Simulation summary

bare (100) face of TiN, full inhibitor layer of (dimethylamino)dimethyl(octyl)silane (bound by SiMe2(nOct)(NMe2) → SiC12H28N* + ½ H2), in-plane cell area 1.78 nm², areal density of 1.1 molecules/nm² by r²SCAN+rVV10 (remark: this layer may not form) -> electron work function 2.48 eV